Calculated properties

According to r2SCAN+rVV10, GaSn4Te5 (Immm, #71) has an orbital-resolved DOS at EF for Ga 4s (eV⁻¹ per Ga atom) of 0.43, an orbital-resolved DOS at EF for Ga 4p (eV⁻¹ per Ga atom) of 0.11, an orbital-resolved DOS at EF for Sn 5s (eV⁻¹ per Sn atom) of 0.12, an orbital-resolved DOS at EF for Sn 5p (eV⁻¹ per Sn atom) of 0.15, an orbital-resolved DOS at EF for Te 5s (eV⁻¹ per Te atom) of 0.018 and an orbital-resolved DOS at EF for Te 5p (eV⁻¹ per Te atom) of 0.32.
According to DFT (r2SCAN), Sr2MgPd4In3 (P-4m2, #115) has an orbital-resolved DOS at EF for Sr 4d (eV⁻¹ per Sr atom) of 0.45, an orbital-resolved DOS at EF for Pd 4d (eV⁻¹ per Pd atom) of 0.20, an orbital-resolved DOS at EF for In 5s (eV⁻¹ per In atom) of 0.078 and an orbital-resolved DOS at EF for In 5p (eV⁻¹ per In atom) of 0.68.
At the DFT (r2SCAN) level, Sc3Au2 (P4/mbm, #127) shows an orbital-resolved DOS at EF for Sc 3d (eV⁻¹ per Sc atom) of 1.14 and an orbital-resolved DOS at EF for Au 5d (eV⁻¹ per Au atom) of 0.060.
At the DFT (r2SCAN) level, TaRuGa (P-62m, #189) shows an orbital-resolved DOS at EF for Ta 5d (eV⁻¹ per Ta atom) of 0.37, an orbital-resolved DOS at EF for Ru 4d (eV⁻¹ per Ru atom) of 0.25, an orbital-resolved DOS at EF for Ga 4s (eV⁻¹ per Ga atom) of 0.012 and an orbital-resolved DOS at EF for Ga 4p (eV⁻¹ per Ga atom) of 0.12.
According to DFT (r2SCAN), HfTi2Ga4 (I4/mmm, #139) has an orbital-resolved DOS at EF for Hf 5d (eV⁻¹ per Hf atom) of 0.78, an orbital-resolved DOS at EF for Ti 3d (eV⁻¹ per Ti atom) of 1.34, an orbital-resolved DOS at EF for Ga 4s (eV⁻¹ per Ga atom) of 0.012 and an orbital-resolved DOS at EF for Ga 4p (eV⁻¹ per Ga atom) of 0.16.
At the DFT (r2SCAN) level, NiB (Pnma) shows an orbital-resolved DOS at EF for Ni 3d (eV⁻¹ per Ni atom) of 0.48 and an orbital-resolved DOS at EF for B 2p (eV⁻¹ per B atom) of 0.21.
According to DFT (r2SCAN), UB4 (uranium tetraboride) (P4/mbm, #127) has an orbital-resolved DOS at EF for U 6d (eV⁻¹ per U atom) of 0.034, an orbital-resolved DOS at EF for U 5f (eV⁻¹ per U atom) of 0.48 and an orbital-resolved DOS at EF for B 2p (eV⁻¹ per B atom) of 0.012.
At the DFT (r2SCAN) level, Sc6Mg5Ga (Cmmm, #65) shows an orbital-resolved DOS at EF for Sc 3d (eV⁻¹ per Sc atom) of 1.46, an orbital-resolved DOS at EF for Ga 4s (eV⁻¹ per Ga atom) of 0.009 and an orbital-resolved DOS at EF for Ga 4p (eV⁻¹ per Ga atom) of 0.20.
According to DFT (r2SCAN), Mg3Zn2Ga3 (Cmcm, #63) has an orbital-resolved DOS at EF for Zn 3d (eV⁻¹ per Zn atom) of 0.012, an orbital-resolved DOS at EF for Ga 4s (eV⁻¹ per Ga atom) of 0.059 and an orbital-resolved DOS at EF for Ga 4p (eV⁻¹ per Ga atom) of 0.50.
At the DFT (r2SCAN) level, CeNiAl4 (Cmcm, #63) shows an orbital-resolved DOS at EF for Ce 5d (eV⁻¹ per Ce atom) of 0.41, an orbital-resolved DOS at EF for Ce 4f (eV⁻¹ per Ce atom) of 1.58, an orbital-resolved DOS at EF for Ni 3d (eV⁻¹ per Ni atom) of 0.24 and an orbital-resolved DOS at EF for Al 3p (eV⁻¹ per Al atom) of 0.19.
According to DFT (r2SCAN), Sr3Zn3Al2 (Cmcm) has an orbital-resolved DOS at EF for Sr 4d (eV⁻¹ per Sr atom) of 0.60, an orbital-resolved DOS at EF for Zn 3d (eV⁻¹ per Zn atom) of 0.008 and an orbital-resolved DOS at EF for Al 3p (eV⁻¹ per Al atom) of 0.58.
According to DFT (r2SCAN), La2In3Sn3 (Pmmm, #47) has an orbital-resolved DOS at EF for La 5d (eV⁻¹ per La atom) of 0.46, an orbital-resolved DOS at EF for La 4f (eV⁻¹ per La atom) of 0.15, an orbital-resolved DOS at EF for In 5s (eV⁻¹ per In atom) of 0.12, an orbital-resolved DOS at EF for In 5p (eV⁻¹ per In atom) of 0.32, an orbital-resolved DOS at EF for Sn 5s (eV⁻¹ per Sn atom) of 0.063 and an orbital-resolved DOS at EF for Sn 5p (eV⁻¹ per Sn atom) of 0.37.
According to DFT (r2SCAN), Cr2Ni9Ir (P-1, #2) has an orbital-resolved DOS at EF for Cr 3d (eV⁻¹ per Cr atom) of 1.12, an orbital-resolved DOS at EF for Ni 3d (eV⁻¹ per Ni atom) of 1.11 and an orbital-resolved DOS at EF for Ir 5d (eV⁻¹ per Ir atom) of 0.94.
According to DFT (r2SCAN), Mg2Pt3Cu2 (Cmmm) has an orbital-resolved DOS at EF for Pt 5d (eV⁻¹ per Pt atom) of 0.28 and an orbital-resolved DOS at EF for Cu 3d (eV⁻¹ per Cu atom) of 0.14.
At the DFT (r2SCAN) level, Ni2PtSb6 (P-31m, #162) shows an orbital-resolved DOS at EF for Ni 3d (eV⁻¹ per Ni atom) of 0.30, an orbital-resolved DOS at EF for Pt 5d (eV⁻¹ per Pt atom) of 0.13, an orbital-resolved DOS at EF for Sb 5s (eV⁻¹ per Sb atom) of 0.061 and an orbital-resolved DOS at EF for Sb 5p (eV⁻¹ per Sb atom) of 0.21.
At the DFT (r2SCAN) level, Ca2RhIrZn (Imm2) shows an orbital-resolved DOS at EF for Ca 3d (eV⁻¹ per Ca atom) of 0.16, an orbital-resolved DOS at EF for Rh 4d (eV⁻¹ per Rh atom) of 0.71, an orbital-resolved DOS at EF for Ir 5d (eV⁻¹ per Ir atom) of 0.68 and an orbital-resolved DOS at EF for Zn 3d (eV⁻¹ per Zn atom) of 0.018.